DFT results

- InGaZnO4 in a low-density amorphous state at 5.53 g/cm³, Ga atom (bonded to 4 O at 1.83 to 1.86 Å) (the higher in coupling of 2 such), defect-free quenched configuration #4: r2SCAN (remark: such values missed their lab check; a learned potential made the glass) ⁷¹Ga QCC (C_Q) 18.1 MHz, EFG asymmetry parameter η 0.44
- Ga2O3 in the amorphous phase, Ga atom (bonded to 4 O; to 5 O without the defect; 2.48 Å from the defect) at an O vacancy (charge 0; the missing O was bonded to 3 Ga; nearest metals Ga at 1.5 Å, Ga at 1.6 Å, Ga at 2.5 Å, Ga at 3.3 Å and Ga at 3.3 Å): HSE06 on r2SCAN geometries (remark: such values missed their lab check; a learned potential made the glass; the sign means little, as η is near 1) ⁷¹Ga QCC (C_Q) -18.7 MHz
- non-crystalline In–Ga–Zn oxide with [In]:[Ga]:[Zn] = 1:1:4, Ga atom (bonded to 4 O; 3.05 Å from the defect) at interstitial H (charge -1; as a hydroxyl; nearest metals Zn at 2.4 Å, Zn at 2.6 Å, Zn at 2.6 Å, Ga at 2.7 Å and In at 2.7 Å): HSE06 on r2SCAN geometries (remark: such values missed their lab check; a learned potential made the glass; the structure isn't a minimum in HSE06; it may ionize in a larger cell; metals trap two of the electrons, and in HSE06 such forms are almost never as stable as charge +1) ⁷¹Ga QCC (C_Q) -16.7 MHz
- non-crystalline In–Ga–Zn oxide with [In]:[Ga]:[Zn] = 1:2:1, Ga atom (neighbours O at 1.85, 1.86, 1.88 and 2.28 Å; H at 1.66 Å; nearest metal Ga at 2.87 Å; 1.66 Å from the defect) at an O vacancy holding two H (charge 0; as two H on metals; the missing O was bonded to 1 In, 2 Ga and 1 Zn; nearest metals Zn at 1.9 Å, Ga at 2.0 Å, In at 2.2 Å, Ga at 3.0 Å and Ga at 3.2 Å): HSE06 on r2SCAN geometries (remark: such values missed their lab check; a learned potential made the glass; includes a lasting rearrangement of the glass) ⁷¹Ga QCC (C_Q) 9.1 MHz, EFG asymmetry parameter η 0.56
- non-crystalline In–Ga–Zn oxide with [In]:[Ga]:[Zn] = 2:1:2, Ga atom (neighbours O at 1.85, 1.86 and 1.87 Å; H at 1.67 Å; nearest metal Zn at 3.08 Å; 1.67 Å from the defect) at an O vacancy holding one H (charge -1; as H on metal; the missing O was bonded to 2 Ga and 1 Zn; nearest metals Zn at 1.7 Å, Ga at 1.8 Å, Ga at 2.6 Å, Zn at 2.9 Å and In at 3.2 Å): r2SCAN (remark: such values missed their lab check; a learned potential made the glass; it may ionize in a larger cell; metals trap two of the electrons, and in HSE06 such forms are almost never as stable as charge +1; includes a lasting rearrangement of the glass) ⁷¹Ga QCC (C_Q) 25.9 MHz, EFG asymmetry parameter η 0.58
- non-crystalline In–Ga–Zn oxide with [In]:[Ga]:[Zn] = 1:1:2, Ga atom (neighbours O at 1.85, 1.86 and 1.86 Å; H at 1.58 Å; nearest metal Zn at 2.89 Å; 1.58 Å from the defect) at interstitial H (charge -1; as H on metal; nearest metals Ga at 1.6 Å, Zn at 2.1 Å, Zn at 3.0 Å, In at 3.2 Å and Zn at 3.3 Å): r2SCAN (remark: such values missed their lab check; a learned potential made the glass; usually not the lowest form at this charge; includes a lasting rearrangement of the glass) ⁷¹Ga QCC (C_Q) -16.0 MHz, EFG asymmetry parameter η 0.34
- non-crystalline In–Ga–Zn oxide with [In]:[Ga]:[Zn] = 4:1:1, Ga atom (bonded to 4 O; 3.73 Å from the defect) at interstitial H (charge +1; as a hydroxyl; nearest metals Zn at 2.2 Å, Zn at 2.3 Å, In at 2.7 Å, In at 2.7 Å and In at 2.8 Å): HSE06 on r2SCAN geometries (remark: such values missed their lab check; a learned potential made the glass; includes a lasting rearrangement of the glass) ⁷¹Ga QCC (C_Q) -16.1 MHz
- amorphous In-Ga-O with In:Ga = 2:1, Ga atom (bonded to 4 O; 3.80 Å from the defect) at interstitial H (charge +1; as a hydroxyl; nearest metals Ga at 2.4 Å, In at 2.7 Å, Ga at 2.8 Å, Ga at 3.0 Å and In at 3.2 Å): LAK on r2SCAN geometries (remark: such values missed their lab check; a learned potential made the glass) ⁷¹Ga QCC (C_Q) -23.6 MHz